DFT results

Q: What does r²SCAN give for RuY3 (Pnma)?
A: The spin polarisation of the current, negative for the minority spin is 0.0 %, the lowest plasma frequency of any direction is 1.68 eV, the highest plasma frequency of any direction is 1.94 eV, the resistivity times mean free path is 36.8 10⁻¹⁶ Ω m², the resistivity times mean free path, along the best axis is 32.7 10⁻¹⁶ Ω m² and the resistivity times mean free path, along the worst axis is 45.7 10⁻¹⁶ Ω m².

Task: estimate the r²SCAN result for AuBa6InN2 (Amm2).
Answer: spin polarisation of the current, negative for the minority spin 0.0 %, lowest plasma frequency of any direction 1.29 eV, highest plasma frequency of any direction 2.52 eV, resistivity times mean free path 40.6 10⁻¹⁶ Ω m², resistivity times mean free path, along the best axis 23.8 10⁻¹⁶ Ω m² and resistivity times mean free path, along the worst axis 70.0 10⁻¹⁶ Ω m²

Task: estimate the r²SCAN result for CaCuLiZn3 (P-6m2).
Answer: spin polarisation of the current, negative for the minority spin 0.0 %, lowest plasma frequency of any direction 5.36 eV, highest plasma frequency of any direction 6.18 eV, resistivity times mean free path 11.0 10⁻¹⁶ Ω m², resistivity times mean free path, along the best axis 8.8 10⁻¹⁶ Ω m² and resistivity times mean free path, along the worst axis 12.6 10⁻¹⁶ Ω m²

Q: What does r²SCAN give for C15 TaV2?
A: The spin polarisation of the current, negative for the minority spin is 0.0 %, the lowest plasma frequency of any direction is 3.29 eV, the highest plasma frequency of any direction is 3.29 eV, the resistivity times mean free path is 9.5 10⁻¹⁶ Ω m², the resistivity times mean free path, along the best axis is 9.5 10⁻¹⁶ Ω m² and the resistivity times mean free path, along the worst axis is 9.5 10⁻¹⁶ Ω m².

Task: estimate the r²SCAN result for CNbTlZr (P-6m2).
Answer: spin polarisation of the current, negative for the minority spin 0.0 %

Task: estimate the r²SCAN result for As2CaNi2 (I4/mmm).
Answer: spin polarisation of the current, negative for the minority spin 0.0 %, lowest plasma frequency of any direction 4.34 eV, highest plasma frequency of any direction 5.75 eV, resistivity times mean free path 12.2 10⁻¹⁶ Ω m², resistivity times mean free path, along the best axis 9.5 10⁻¹⁶ Ω m² and resistivity times mean free path, along the worst axis 14.3 10⁻¹⁶ Ω m²

Q: What does r2SCAN+rVV10 give for Bi3CsPd3 (P63/m)?
A: The spin polarisation of the current, negative for the minority spin is 0.0 %, the root-mean-square Fermi velocity is 4.27 10⁵ m/s, the lowest plasma frequency of any direction is 1.35 eV, the resistivity times mean free path is 25.8 10⁻¹⁶ Ω m², the resistivity times mean free path, along the best axis is 10.6 10⁻¹⁶ Ω m² and the resistivity times mean free path, along the worst axis is 90.2 10⁻¹⁶ Ω m².

Task: estimate the r2SCAN+rVV10 result for Lu2Ni2Pb (Cmmm).
Answer: spin polarisation of the current, negative for the minority spin 0.0 %, root-mean-square Fermi velocity 5.31 10⁵ m/s, lowest plasma frequency of any direction 2.12 eV, resistivity times mean free path 14.0 10⁻¹⁶ Ω m², resistivity times mean free path, along the best axis 10.2 10⁻¹⁶ Ω m² and resistivity times mean free path, along the worst axis 48.1 10⁻¹⁶ Ω m²

Q: What does r2SCAN+rVV10 give for Ca5Zn3 (I4/mcm)?
A: The spin polarisation of the current, negative for the minority spin is 0.0 %, the root-mean-square Fermi velocity is 3.38 10⁵ m/s, the lowest plasma frequency of any direction is 2.94 eV, the resistivity times mean free path is 18.4 10⁻¹⁶ Ω m², the resistivity times mean free path, along the best axis is 17.4 10⁻¹⁶ Ω m² and the resistivity times mean free path, along the worst axis is 20.6 10⁻¹⁶ Ω m².

Task: estimate the r2SCAN+rVV10 result for HfTaTe6 (Pm).
Answer: spin polarisation of the current, negative for the minority spin 0.0 %, root-mean-square Fermi velocity 9.13 10⁵ m/s, lowest plasma frequency of any direction 0.96 eV, resistivity times mean free path 29.4 10⁻¹⁶ Ω m², resistivity times mean free path, along the best axis 12.7 10⁻¹⁶ Ω m² and resistivity times mean free path, along the worst axis 195.4 10⁻¹⁶ Ω m²

Q: What does r2SCAN+rVV10 give for C3I9Y8 (C2/m)?
A: The spin polarisation of the current, negative for the minority spin is 0.0 %, the root-mean-square Fermi velocity is 3.39 10⁵ m/s, the lowest plasma frequency of any direction is 0.37 eV, the resistivity times mean free path is 68.1 10⁻¹⁶ Ω m², the resistivity times mean free path, along the best axis is 23.9 10⁻¹⁶ Ω m² and the resistivity times mean free path, along the worst axis is 957.7 10⁻¹⁶ Ω m².

Task: estimate the r2SCAN+rVV10 result for ThAlH2 (Cmcm).
Answer: spin polarisation of the current, negative for the minority spin 0.0 %, root-mean-square Fermi velocity 6.15 10⁵ m/s, lowest plasma frequency of any direction 3.36 eV, resistivity times mean free path 13.2 10⁻¹⁶ Ω m², resistivity times mean free path, along the best axis 9.1 10⁻¹⁶ Ω m² and resistivity times mean free path, along the worst axis 24.2 10⁻¹⁶ Ω m²